Simulation summary

At the DFT-PBE level, Ti4CoBi2 [I4/mcm] shows a density of 8.12 g/cm³, an energy above competing phases of -89 meV/atom, a cohesive energy of 4.79 eV/atom and a states at Fermi level of 0.54 per eV per atom.
At the DFT (r2SCAN) level, CaMgSi [Pnma] shows a density of 2.25 g/cm³, an energy above competing phases of -80 meV/atom and a cohesive energy of 3.33 eV/atom.
According to DFT (r2SCAN), NdRu2P2 [I4/mmm] has a density of 8.03 g/cm³, an energy above competing phases of -51 meV/atom and a states at Fermi level of 0.38 per eV per atom.
According to DFT (r2SCAN), InFeMgS4 [#156] has a density of 3.39 g/cm³, an energy above competing phases of 63 meV/atom and a cohesive energy of 3.83 eV/atom.
According to r2SCAN+U, VCa2O4 [#64] has a density of 3.83 g/cm³ and an energy above competing phases of 12 meV/atom.
At the r2SCAN+rVV10 level, full-Heusler PbMnRh2 shows a density of 12.25 g/cm³, an energy above competing phases of -17 meV/atom, a cohesive energy of 4.85 eV/atom and a states at Fermi level of 0.31 per eV per atom.
According to DFT (r2SCAN), AlTiGe [#141] has a density of 5.11 g/cm³, a cohesive energy of 4.38 eV/atom and a states at Fermi level of 0.59 per eV per atom.
At the r2SCAN+rVV10 level, PbO3H3 [#143] shows a density of 5.81 g/cm³, an energy above competing phases of 33 meV/atom and a cohesive energy of 3.73 eV/atom.
At the DFT-PBEsol level, MnMg2H7 [#44] shows a density of 2.59 g/cm³.
At the DFT (r2SCAN) level, NiMn2Li3P3 [#129] shows a density of 3.38 g/cm³, a cohesive energy of 3.58 eV/atom and a states at Fermi level of 0.164 per eV per atom.
At the DFT (r2SCAN) level, Bi3Ba5 [#193] (nonmagnetic calculation) shows a density of 5.99 g/cm³, a cohesive energy of 3.25 eV/atom and a states at Fermi level of 0.43 per eV per atom. Measurements on Bi3Ba5 (Mn5Si3 type, P63/mcm) find a density of 6.31 g/cm³ (X-ray diffraction).
At the DFT (r2SCAN) level, IrAgBa2O6 [#87] shows a density of 7.71 g/cm³, an energy above competing phases of 23 meV/atom and a cohesive energy of 4.78 eV/atom.
According to DFT-PBEsol, RbNaPb2Se3 [P-1] has a density of 5.87 g/cm³.
According to DFT (r2SCAN), FeMn [#123] has a density of 7.25 g/cm³, an energy above competing phases of 61 meV/atom, a cohesive energy of 3.89 eV/atom and a states at Fermi level of 0.42 per eV per atom.
At the DFT-PBE level, NaMnCl3 [R-3] shows a density of 2.55 g/cm³, an energy above competing phases of 13 meV/atom and a cohesive energy of 3.26 eV/atom. As measured, NaMnCl3 (R-3) has a density of 2.62 g/cm³ (ilmenite type, 293 K, immersion in toluene).
According to DFT (r2SCAN), MnYPO [#166] has a density of 4.78 g/cm³ and a cohesive energy of 5.56 eV/atom.
According to r2SCAN+U, BaY2NiO5 [Immm] has a density of 6.11 g/cm³ and an energy above competing phases of 9 meV/atom.
According to DFT (r2SCAN), LiBC3 [Fmmm] has a density of 2.07 g/cm³, an energy above competing phases of 47 meV/atom, a cohesive energy of 6.34 eV/atom and a states at Fermi level of 0.022 per eV per atom.
At the DFT-PBE level, Zn3Pr2 [#71] shows a density of 6.75 g/cm³, an energy above competing phases of 67 meV/atom and a states at Fermi level of 1.31 per eV per atom.
At the r2SCAN+U level, La2MnFeO6 [P21/c] shows a density of 6.56 g/cm³ and an energy above competing phases of 18 meV/atom.
At the r2SCAN+rVV10 level, HfAl2CdS6 [#164] shows a density of 4.11 g/cm³, an energy above competing phases of 66 meV/atom and a cohesive energy of 4.68 eV/atom.
At the r2SCAN+rVV10 level, LaCa2N2 [#194] shows a density of 3.69 g/cm³, a cohesive energy of 4.82 eV/atom and a states at Fermi level of 0.16 per eV per atom.
According to DFT (r2SCAN), LaMn2Ge2 [I4/mmm] has a density of 6.61 g/cm³ and a states at Fermi level of 0.36 per eV per atom.
According to DFT (r2SCAN), Hf2La2N7 [#12] has a density of 7.06 g/cm³ and a cohesive energy of 6.01 eV/atom.
At the r2SCAN+U level, CoRbCl3 [#221] shows a density of 3.48 g/cm³ and an energy above competing phases of 22 meV/atom.
According to DFT (r2SCAN), Cu2KF7 [#139] has a density of 4.32 g/cm³ and a cohesive energy of 3.30 eV/atom.
At the r2SCAN+U level, VO [P-3m1] shows a density of 5.49 g/cm³. Experimentally, VO (Fm-3m) has a density of 5.758 g/cm³.
At the DFT (r2SCAN) level, NbRuK2O6 [#74] shows a density of 4.26 g/cm³ and a cohesive energy of 5.18 eV/atom.
At the DFT (r2SCAN) level, In4Pt5Th2 [#156] shows a density of 13.07 g/cm³, an energy above competing phases of 69 meV/atom, a cohesive energy of 5.42 eV/atom and a states at Fermi level of 0.40 per eV per atom.
According to DFT (r2SCAN), RbLiMnO2 [P3m1] has a density of 4.23 g/cm³ and a cohesive energy of 3.96 eV/atom.
According to r2SCAN+U, CsFe2As2O7 [#1] has a density of 4.46 g/cm³.
According to r2SCAN+rVV10, Ta2SrNa2O7 [#139] has a density of 6.46 g/cm³, an energy above competing phases of 26 meV/atom and a cohesive energy of 6.39 eV/atom.